DFT results

| crystal | system | theory | remark | result |
|---|---|---|---|---|
| neutral B atom interacting with a neutral Tc atom in vacuum | zero of energy at infinitely separated atoms, lowest electronic state obtained | scalar-relativistic PBE0 | not checked against measurements | interatomic potential at 0.9 Å 53.53 eV; interatomic potential at 1 Å 30.41 eV; interatomic potential at 1.1 Å 15.84 eV; interatomic potential at 1.2 Å 7.069 eV; interatomic potential at 1.3 Å 1.853 eV; interatomic potential at 1.4 Å -1.205 eV |
| gas-phase reaction AlCl2(NC4H8) → AlCl2 + NC4H8 | NC4H8: pyrrolidino | PBE0-D3(BJ) | not checked against measurements | BDE_298 361.3 kJ/mol; ΔS(298 K, 1 bar) for the reaction 183 J/(mol K) |
| amorphous mixed oxide of indium, gallium and zinc in the atomic proportions 10:1:1 | O atom (bonded to 3 In and 1 Zn; 3.95 Å from the defect) at interstitial H (charge +1; as a hydroxyl; nearest metals Zn at 2.2 Å, In at 2.5 Å, In at 2.6 Å, In at 2.7 Å and In at 2.9 Å) | r2SCAN | such values missed their lab check; a learned potential made the glass | ¹⁷O NMR quadrupolar coupling parameter C_Q 2.01 MHz; quadrupole asymmetry parameter η 0.30 |
| W(110) with 3.5×10¹⁴ I/cm² on its terrace | etch step *WI + *I → WI2(g) (the W is an adatom, and takes I from the terrace), 1.13 nm² supercell | RPBE//r2SCAN+rVV10 | not checked against measurements; another form of the site takes a further ligand with no barrier | forward activation energy 0.11 eV; reverse reaction barrier with the products still adsorbed 0.25 eV |
| amorphous mixed oxide of indium, gallium and zinc in the atomic proportions 2:3:1 | O atom (neighbours Ga at 1.85 Å (which has 4 O), Ga at 2.01 Å (5 O), In at 2.15 Å (6 O); 2.48 Å from the defect) at an O vacancy holding one H (charge 0; as H on metal; the missing O was bonded to 1 In and 2 Ga; nearest metals In at 1.8 Å, Ga at 1.9 Å, Ga at 2.4 Å, Zn at 2.8 Å and In at 3.0 Å) | HSE06 on r2SCAN geometries | not checked against measurements; a learned potential made the glass; this form is never the stable one in HSE06 | isotropic hyperfine interaction constant of the ¹⁷O nucleus -21.9 MHz; principal ¹⁷O HFCC (smallest in magnitude) -14.4 MHz; intermediate-magnitude ¹⁷O A-tensor principal component -14.8 MHz; largest-magnitude principal value of the ¹⁷O hyperfine tensor -36.6 MHz |
| CCHCHCO* on Ru(0001) | - | rev-vdW-DF2 | - | shortest interfacial C–Ru bond, adsorbate C to surface Ru 1.99 Å; shortest interfacial O–Ru bond, adsorbate O to surface Ru 2.08 Å; length of the longest C-C bond within the adsorbed species 1.47 Å; d_C–H of the adsorbed species 1.09 Å; d_C–O of the adsorbed species 1.30 Å |
| freestanding (111)-oriented Hf0.5Zr0.5O2 thin film 8 cation layers thick, cut from the ferroelectric orthorhombic Pca2_1 phase | P ∥ c, alternating Hf/Zr planes, 4 H2O(ads)/45 Å² on each face | r2SCAN+rVV10 | not checked against measurements | cation Bader charge averaged over cation layer 1 (layer 1 at the positive polar face) 2.67 e; cation Bader charge averaged over cation layer 2 (layer 1 at the positive polar face) 2.67 e; cation Bader charge averaged over cation layer 3 (layer 1 at the positive polar face) 2.67 e; cation Bader charge averaged over cation layer 4 (layer 1 at the positive polar face) 2.67 e; cation Bader charge averaged over cation layer 5 (layer 1 at the positive polar face) 2.67 e; cation Bader charge averaged over cation layer 6 (layer 1 at the positive polar face) 2.67 e |
| atomic Rh adlayer on rhodium (211) | supercell area of 1.07 nm² | rev-vdW-DF2 | - | work function of the adsorbate-covered surface at 0.9 per nm² 5.05 eV; q_Bader per adsorbate (average, 0.9 nm⁻²) -0.01 e; work function of the adsorbate-covered surface at 5.6 per nm² 5.15 eV; q_Bader per adsorbate (average, 5.6 nm⁻²) -0.06 e; work function of the adsorbate-covered surface at 11.2 per nm² 5.16 eV; q_Bader per adsorbate (average, 11.2 nm⁻²) -0.03 e |